Calculated properties

Crystal, Symmetry, Method, Bulk modulus [GPa]
TiV3, P4/mmm, vdW-DF3-opt1, 170
TaRhP, P-62m, MACE-MPA-0 (machine-learned potential), 237
MoPd2Au2, P-3m1, PBEsol, 196
AlBN2, Pmc21, PET-OMAD-S (machine-learned potential), 261
ordered In0.375Ga0.625Sb, P3m1, PET-OMat-S (machine-learned potential), 40
Co1 Ir1 Nb2 Si4 Zr2, C222, PBEsol, 177
lithium mercury iodide Li2HgI4, P-42m, PET-OMAD-S (machine-learned potential), 11
magnesium cobalt boride MgCoB, P4/nmm, PET-OMat-S (machine-learned potential), 102